Simulation summary

Calculations on a (110) film of Cs2WCl6 (about 7 Å thick, with I for the outermost Cl) with PBEsol yield a mean NN distance of 2.692 Å, a thickness between the outermost atoms of 7.750 Å and a separation between a replacement atom and the closest atom in the rest of the thin film of 2.671 Å. With HSE06@PBE, we obtain for the (110) facet of zinc-blende InP in F-43m, no. 216 (4.2 Å thick) an ionization energy of 5.82 eV. In the lab, it shows an ionisation energy of 5.77 eV (single crystal, (110) face, 1x1 surface).